* interstitial N₂ in amorphous In-Ga-O (In:Ga = 1:1), at a site beside a void where it rests at charge 0 as an N2 molecule, with N bonded to no metal, and N bonded to no metal, Fermi level at the conduction band minimum, against N2 gas: HSE (remark: a learned potential made the glass; not checked against measurements; without dispersion; one site in one model) defect formation energy, q = 0 1.00 eV
* H_i near the a-HfO₂/a-In₃GaZn₂O₈ interface, 3.0 Å into the amorphous In3GaZn2O8 from interface 1, bonded to 1 O at charge +1, bonded to 1 Hf + 1 Zn at charge -1, Fermi level at the VBM of amorphous In3GaZn2O8, against H2 molecules: r²SCAN (remark: one site in one model; its depth differs with its charge; not checked against measurements) formation energy (q = -1) 2.53 eV
* SiHBr₂ adsorbed on the Si-terminated C54 TiSi₂(111) surface: RPBE//rev-vdW-DF2 (remark: the same calculation in rev-vdW-DF2 missed its lab check) formation energy (gas-phase references: HBr, SiH₄, H₂) -1.47 eV
* ZnBr adsorbed on Mo(110): r²SCAN+rVV10//rev-vdW-DF2 (remark: the same calculation in rev-vdW-DF2 missed its lab check) formation energy relative to Zn(s), HBr(g) and H₂(g) -2.14 eV
* cyclo[CCH₂CH₂CHCHCH₂CH₂CH] ring adsorbed on Si-terminated IrSi(011) (b < a < c setting): rev-vdW-DF2 (remark: this method missed its lab check) formation energy ΔE_f with respect to gaseous CH₄ and H₂ 7.12 eV
* atomic Rh bound to the boron-modified Rh(111) surface (23.8 B adatoms per nm²), 1.01 nm² cell: RPBE//rev-vdW-DF2 (remark: the same calculation in rev-vdW-DF2 missed its lab check on clean surfaces; the surface itself rearranges; the layer rearranges into a lower form than its reference; an adsorbed state may be short-lived; the layer has a lower arrangement that the search missed) formation energy with respect to Rh(s) -0.38 eV, E_ads − E_ads(clean surface), positive if weaker -1.74 eV
* chlorine substituting for oxygen in amorphous indium zinc oxide with In:Zn = 5:1, at an O site originally bonded to In at 2.04 Å, In at 2.11 Å, In at 2.15 Å, Fermi level at the conduction band minimum, against ½Cl2 and ½O2: DD-PBE0 (remark: a learned potential made the glass; not checked against measurements; one site in one model; includes a lasting rearrangement of the glass) defect formation energy, q = -1 3.58 eV
* interstitial O in amorphous In-Zn-O with an In/Zn atomic ratio of 1/1, at a site where it rests at charge 0 as a peroxide ion, with O bonded to In at 2.16 Å, In at 2.16 Å, and O bonded to Zn at 2.01 Å, In at 2.23 Å, Fermi level at the conduction band minimum, against ½O2: DD-PBE0 (remark: a learned potential made the glass; not checked against measurements, and a related check on crystals missed; a single hole may be bound too weakly; one site in one model) defect formation energy, q = -1 0.51 eV
* RuCl₂(CO) adsorbed on the Ru(0001) surface precovered with 9.8 × 10^14 O atoms/cm², 1.02 nm² cell: r²SCAN+rVV10//rev-vdW-DF2 (remark: the same calculation in rev-vdW-DF2 missed its lab check on clean surfaces; the layer rearranges into a higher form than its reference, and a lower one may exist) formation energy relative to Ru(s), CH₄(g), H₂O(g), HCl(g) and H₂(g) 0.81 eV
* SiCl₂N(CH₃)₂ on CsCl-structured RuSi(110), mixed Ru/Si termination: RPBE//rev-vdW-DF2 (remark: the same calculation in rev-vdW-DF2 missed its lab check) formation energy with gas-phase CH₄, NH₃, SiH₄, HCl and H₂ molecules as reference 0.18 eV
* fluorine interstitial in low-density a-InGaZnO₄ with a density of 5.53 g cm⁻³, at a site where it rests at charge -1 as a fluoride ion, with F bonded to Ga at 2.00 Å, In at 2.20 Å, Fermi level at the conduction band minimum, against ½F2: HISS (remark: a learned potential made the glass; not checked against measurements; one site in one model) defect formation energy, q = -1 -3.58 eV
* SiN adsorbed on Co/Si-terminated CoSi(100): RPBE//rev-vdW-DF2 (remark: the same calculation in rev-vdW-DF2 missed its lab check) formation energy (gas-phase references: NH₃, SiH₄, H₂) 0.64 eV
* Al(hfac)Cl adsorbed on Al-terminated θ-CuAl2(001), hfac: hexafluoroacetylacetonate: r²SCAN+rVV10//rev-vdW-DF2 (remark: the same calculation in rev-vdW-DF2 missed its lab check) formation energy (against Al(s), HCl(g), H2O(g), CH4(g), HF(g) and H2(g)) 5.14 eV
* surface-bound CCC on (210)-oriented TiSi (silicon termination, axial lengths b < c < a): rev-vdW-DF2 (remark: this method missed its lab check) formation energy ΔE_f with respect to gaseous CH₄ and H₂ 4.86 eV
* CH3N(C)CH2CN(CH3)CH3 adsorbed on Ni(111): rev-vdW-DF2 (remark: this method missed its lab check) formation energy (gas-phase references: CH₄, NH₃, H₂) 5.82 eV
* Ta(N(CH₃)₂)/Al₃Ta(110) (Al-terminated): r²SCAN+rVV10//rev-vdW-DF2 (remark: the same calculation in rev-vdW-DF2 missed its lab check) energy of formation from Ta(s), CH₄(g), NH₃(g) and H₂(g) 2.65 eV
* N vacancy in the near-interface region of Si₃N₄ on polar-face GaN, 5.3 Å into the amorphous Si3N4 from interface 2, the N face, (000-1), of GaN against Si3N4, at a site bonded to 3 Si, Fermi level at the VBM of GaN, against N2 molecules: HISS (remark: one site in one model; not checked against measurements) formation energy (q = 0) 3.27 eV, formation energy (q = -1) 6.36 eV
* MoO(HCl)NCl₃/β-Mo₂N(001) (mixed Mo/N termination): r²SCAN+rVV10//rev-vdW-DF2 (remark: the same calculation in rev-vdW-DF2 missed its lab check; some starts fell apart, so it may be short-lived) formation energy relative to Mo(s), HCl(g), NH₃(g), H₂O(g) and H₂(g) -5.93 eV
* substitutional N at the O site in a-InGaZnO with In:Ga:Zn = 3:1:1, at an O site originally bonded to Zn at 1.96 Å, Zn at 2.06 Å, In at 2.08 Å, Zn at 2.14 Å, Fermi level at the conduction band minimum, against ½N2 and ½O2: r²SCAN (remark: a learned potential made the glass; not checked against measurements, and a related check on crystals missed; one site in one model; in a larger cell the conduction band may take its electrons) defect formation energy, q = -1 4.41 eV
* Me-amd adsorbed on Al/Ni-terminated NiAl(110) precovered with 4.9 CN per nm², 1.64 nm² cell, Me-amd: N,N'-dimethylacetamidinate: optB88-vdW//rev-vdW-DF2 (remark: the same calculation in rev-vdW-DF2 missed its lab check on clean surfaces) formation energy (gas-phase references: CH₄, NH₃, H₂) 2.54 eV
* CH₂CCH adsorbed on the Ir (111) facet: optB88-vdW//rev-vdW-DF2 (remark: the same calculation in rev-vdW-DF2 missed its lab check) formation energy ΔE_f with respect to gaseous CH₄ and H₂ 2.50 eV
* CHOH adsorbed on Si-terminated TaSi2(10-12): RPBE//rev-vdW-DF2 (remark: the same calculation in rev-vdW-DF2 missed its lab check; the surface itself rearranges) formation energy (gas-phase references: CH₄, H₂O, H₂) 2.23 eV
* BO* on Si-terminated NiSi₂(111): rev-vdW-DF2 (remark: this method missed its lab check) formation energy (gas-phase references: BH₃, H₂O, H₂) -1.34 eV
* BN/t-WSi₂(112) (Si-terminated): optB88-vdW//rev-vdW-DF2 (remark: the same calculation in rev-vdW-DF2 missed its lab check; the surface itself rearranges) formation energy (gas-phase references: BH₃, NH₃, H₂) -0.59 eV